Task: estimate the DFT-r2SCAN result for the (001) surface of Ti3Mo3Te2Se5S5 [Cm] (slab: large).
Answer: r²SCAN adsorption energy of H 0.32 eV, adsorption energy of OOH calculated with the r²SCAN functional 5.07 eV and r2SCAN adsorption energy of H relative to that of OOH -4.75 eV

Task: estimate the DFT-r2SCAN result for TaGaAs [I4/mmm, no. 139].
Answer: total magnetic moment per atom 0.00 Bohr magnetons per atom

Q: What does DFT-HSE06 give for AlF3 [P6/mmm, no. 191]?
A: The computed energy band gap is 10.13 eV.
As measured, AlF3 (R-3c) has a band gap of 11.0 eV (approximate value).

Q: What does DFT-r2SCAN give for YBe3 [R-3m]?
A: The density is 3.57 g cm⁻³, the formation energy ΔE_cp relative to the most competing phases is 161 meV atom⁻¹ and the density of states at the Fermi energy is 0.37 per eV per atom.

Task: estimate the DFT-PBEsol result for V5Re4S [Cmcm].
Answer: volume per atom 13.4 A^3/atom

Q: What does RPBE give for the (001) surface of Nb4N5 [I4/m]?
A: The adsorption energy of atomic hydrogen at the GGA-RPBE level is 0.02 eV.

Q: What does DFT-r2SCAN give for a (011)-oriented ScFeCo surface [Imma, no. 74]?
A: The WF is 3.04 eV.

Q: What does DFT-r2SCAN give for Na2LiAl2(PO4)3 [I41/acd, no. 142]?
A: The volume per atom is 9.5 A^3/atom.

Task: estimate the DFT-r2SCAN result for CsSbSe2 [P21/c, no. 14].
Answer: bulk modulus B_0 12 GPa

Q: What does DFT-r2SCAN give for a (010)-oriented AgMg8Cd7Te16 surface [Pm, no. 6]?
A: The specific surface energy is 0.30 J/m2.

Task: estimate the r2SCAN+U result for Ba4Cu3ScO9 [Pm-3n, no. 223].
Answer: volume per atom 14.8 A^3/atom

Q: What does DFT-r2SCAN give for Cs12Ag5BiAuTa5Te20Se4 [C2, no. 5]?
A: The modulus of rigidity is 6 GPa and the Young's modulus E is 14 GPa.

Task: estimate the DFT-r2SCAN result for Hg2Ta2O7 [Imma].
Answer: volume per atom 13.1 A^3/atom

Q: What does DFT-r2SCAN give for Hf5Ir2Cu3AlSn4 [P1, no. 1]?
A: The density is 10.96 g cm⁻³, the formation energy ΔE_cp relative to the most competing phases is 8 meV atom⁻¹ and the cohesive energy per atom is 5.53 eV/atom.

Task: estimate the DFT-r2SCAN result for NaGdOs3Si3 [P4/nmm, no. 129] (remark: the magnetic order is undecided).
Answer: maximum atomic magnetic moment μ_max 7.06 μ_B, magnetic polarization J 0.00 T, abs(P(E_F)) 0.00 % and energy gain of the FM state over the most stable alternative spin configuration -4 meV per magnetic atom

Task: estimate the DFT-PBEsol result for ordered OsSiTe0.5Se0.5 [P21, no. 4].
Answer: E_form -0.21 eV/atom

Task: estimate the DFT-HSE06 result for K9Hg5TlTe5 [P42/m].
Answer: computed energy band gap 1.71 eV

Q: What does DFT-r2SCAN give for LaRh [P63/mmc, no. 194]?
A: The density is 8.11 g cm⁻³, the formation energy ΔE_cp relative to the most competing phases is -79 meV atom⁻¹, the cohesive energy per atom is 5.49 eV/atom and the density of states at the Fermi energy is 0.32 per eV per atom.

Task: estimate the DFT-r2SCAN result for SrAl2S4 [Cccm, no. 66].
Answer: total magnetic moment per atom 0.00 Bohr magnetons per atom

Task: estimate the DFT-r2SCAN result for NaRh2O4 [Pmmn, no. 59].
Answer: E_form -1.15 eV/atom

Task: estimate the r2SCAN+rVV10 result for CrV2Te3 [P63/mcm].
Answer: density 6.54 g cm⁻³, formation energy ΔE_cp relative to the most competing phases 40 meV atom⁻¹, cohesive energy per atom 4.04 eV/atom and density of states at the Fermi energy 0.19 per eV per atom

Q: What does DFT-r2SCAN give for a (311)-oriented Ta3V3C surface [Fd-3m, no. 227]?
A: The specific surface energy is 3.19 J/m2.

Task: estimate the DFT-HSE06 result for Lu3TiV7PO24 [P1, no. 1].
Answer: computed energy band gap 2.65 eV

Q: What does DFT-r2SCAN give for CuSc15O16(SeO3)8 [P1, no. 1]?
A: The density is 3.91 g cm⁻³ and the cohesive energy per atom is 5.71 eV/atom.

Q: What does DFT-HSE06 give for NbCl5 [C2/m, no. 12]?
A: The computed energy band gap is 3.30 eV.
Experiment gives NbCl5 (C2/m) a band gap of 2.7 eV.

Q: What does DFT-r2SCAN give for a (10-12)-oriented AcN2 surface [P3121, no. 152] (remark: on (10−12), nearest to Ac)?
A: The energy barrier for dissociating gaseous H2 on the surface (r²SCAN) is 0.55 eV.

Q: What does DFT-r2SCAN give for CsGdO2 [P63/mmc, no. 194]?
A: The E_form is -2.81 eV/atom.

Task: estimate the DFT-r2SCAN result for Zr2Nb2C3As [P63/mmc, no. 194].
Answer: E_surf for the lowest-energy termination of the most easily formed face in the C-rich limit 1.69 J/m2 and Φ (lowest-energy face, lowest-energy termination, C-rich limit) 3.76 eV

Task: estimate the DFT-r2SCAN result for CsTh4Al3Si7 [P-6m2].
Answer: volume per atom 23.2 A^3/atom

Task: estimate the r2SCAN+rVV10 result for Cs3MgCl5 [I4/mcm, no. 140].
Answer: bulk modulus B_0 16 GPa

Task: estimate the DFT-HSE06 result for ZnB6N6 [P31m, no. 157].
Answer: computed energy band gap 2.98 eV

Q: What does the study of adsorption in BEEF-vdW (on RPBE's structures) give for a (101)-oriented HfSiAs surface [Pnma, no. 62]?
A: The BEEF-vdW ensemble uncertainty in the H adsorption energy is 0.11 eV.